First-principles data

C₂₂H₁₈N₄O₄ [P1̄] by r2SCAN+rVV10 → pressure derivative of the band gap 37.5 meV/GPa, calculated volume deformation potential of the band gap aV -0.60 eV, calculated change in the smallest direct energy gap per unit volumetric strain -0.73 eV, hydrostatic bulk modulus 15.9 GPa
Sn₂Nb₂O₇ pyrochlore by DFT (r2SCAN) → pressure derivative of the band gap -18.4 meV/GPa, calculated volume deformation potential of the band gap aV 2.80 eV, calculated change in the smallest direct energy gap per unit volumetric strain 2.52 eV, hydrostatic bulk modulus 153 GPa
BaMg2Zr2O7 [I4/mmm] by DFT (r2SCAN) → pressure derivative of the band gap 14.5 meV/GPa, calculated volume deformation potential of the band gap aV -2.25 eV, calculated change in the smallest direct energy gap per unit volumetric strain -1.33 eV, hydrostatic bulk modulus 155 GPa
HfP₂O₇ [Pnnm] by DFT (r2SCAN) → pressure derivative of the band gap 42.8 meV/GPa, calculated volume deformation potential of the band gap aV -6.74 eV, calculated change in the smallest direct energy gap per unit volumetric strain -6.74 eV, hydrostatic bulk modulus 157 GPa
Ra₂ZnMoO₆ [Fm3̄m] by DFT (r2SCAN) → pressure derivative of the band gap -5.5 meV/GPa, calculated volume deformation potential of the band gap aV 0.74 eV, calculated change in the smallest direct energy gap per unit volumetric strain -1.79 eV, hydrostatic bulk modulus 133 GPa
Nd2TiO5 [Pnma] by DFT (r2SCAN) (remark: 4f levels left out) → pressure derivative of the band gap 11.3 meV/GPa, calculated volume deformation potential of the band gap aV -1.54 eV, calculated change in the smallest direct energy gap per unit volumetric strain -1.56 eV, hydrostatic bulk modulus 136 GPa
SrCa₂Ti₂O₇ [I4/mmm] by DFT (r2SCAN) → pressure derivative of the band gap 10.6 meV/GPa, calculated volume deformation potential of the band gap aV -1.75 eV, hydrostatic bulk modulus 165 GPa
CrTa₂O₅N [P1] by r2SCAN+U → pressure derivative of the band gap -3.7 meV/GPa, calculated volume deformation potential of the band gap aV 0.86 eV, calculated change in the smallest direct energy gap per unit volumetric strain 0.75 eV, volume dependence of the magnetic moment, ∂ln m/∂ln V 0.25, hydrostatic bulk modulus 232 GPa
Sr₃ZnRu₂O₉ [P3̄m1] by DFT (r2SCAN) → pressure derivative of the band gap -3.9 meV/GPa, calculated volume deformation potential of the band gap aV 0.63 eV, calculated change in the smallest direct energy gap per unit volumetric strain 0.51 eV, volume dependence of the magnetic moment, ∂ln m/∂ln V 0.36, hydrostatic bulk modulus 162 GPa
Ca₄Se₃S [P2/c] by r2SCAN+rVV10 → pressure derivative of the band gap -42.8 meV/GPa, calculated volume deformation potential of the band gap aV 2.40 eV, calculated change in the smallest direct energy gap per unit volumetric strain 2.40 eV, hydrostatic bulk modulus 56.0 GPa
KTaP₂O₆(P₂O₇) [P2₁2₁2₁] by DFT (r2SCAN) → pressure derivative of the band gap 85.1 meV/GPa, calculated volume deformation potential of the band gap aV -2.50 eV, calculated change in the smallest direct energy gap per unit volumetric strain -2.50 eV, hydrostatic bulk modulus 29.4 GPa
CdZnSe₂ [P4̄m2] by r2SCAN+rVV10 → pressure derivative of the band gap 48.2 meV/GPa, calculated volume deformation potential of the band gap aV -2.91 eV, calculated change in the smallest direct energy gap per unit volumetric strain -2.91 eV, hydrostatic bulk modulus 60.4 GPa